Within r2SCAN+U, Na₇Fe₃O₁₀ (C2/m) (remark: the magnetic order is undecided) is found to have a net moment of 0.00 μB per atom.
Within DFT (r2SCAN), Zn₂PN₃ (Imm2) is found to have a net moment of 0.00 μB per atom.
Within DFT (PBE), TiPtGa (P6₃/mmc) is found to have a net moment of 0.00 μB per atom.
Within DFT (r2SCAN), NaTlBi₂ (P4/mmm) is found to have a density of 8.91 g/cm³, an energy above competing phases of 16 meV/atom, a cohesive energy of 2.12 eV/atom and a states at Fermi level of 0.42 per eV per atom.
Th₉Fe₂As₈ (R3̄m) was studied in DFT (PBE), where its volume equals 25.8 Å³ per atom.
Mn₁₅V₂O₂₀ (P4̄) was studied in r2SCAN+U, where its largest atomic moment equals 4.01 μB.
Within hybrid DFT (HSE06), NeSrTa₂O₆ (P4/mmm) is found to have an energy of formation of -2.76 eV per atom.
KFeF₅ (P4/mmm) was studied in r2SCAN+U, where its net moment equals 0.00 μB per atom.